Q: What does harmonic transition-state theory on r2SCAN+rVV10//rev-vdW-DF2 give for Ir(CH2CHCH2)(CO)3* → Ir(CO)3* + CH2CHCH2* on Ir(211) with 2.2 CH2CHCH2/nm² preadsorbed (1.82 nm² cell) (remark: the same calculation in rev-vdW-DF2 missed its lab check on clean surfaces' barriers; only an estimate, as no saddle converged; may be too fast, as any rise to the separated fragments isn't counted)?
A: The log₁₀ of the reaction probability per gas-surface collision at 300 °C, without blocking by the layer is 0.0.